Simulation summary

Task: estimate the DFT-HSE06 result for TiNi2Al9 (P-1) (remark: doubtful: the cell and its end members may not have kept one structure).
Answer: energy of mixing ΔE_mix (reference states: NiAl3 and TiAl3, both in space group C2/m) 60.28 meV/atom

Task: estimate the BEEF-vdW result for Al9NiTi2 (P-1, No. 2) (remark: doubtful: the cell and its end members may not have kept one structure).
Answer: energy of mixing ΔE_mix (reference states: NiAl3 and TiAl3, both in space group C2/m) 103.7 meV/atom